Simulation summary

Formula; Space group; Method; Static ε_r; lab value
AgNO3; R3c; r²SCAN; 7.5; AgNO3 (Pbca): static permittivity = 9 (300 K)